Simulation summary

Wulff shape of zinc blende (F-43m) GaN, with water at a chemical potential of -1.5 eV from a free molecule's energy at 0 K, built from the faces (110) by r2SCAN+rVV10 (remark: not checked against measurements) => area share of the (110) faces 100 %